Calculations on AuHfPtZn in F-43m with SOGGA11 yield a V/N of 17.2 Å3/atom.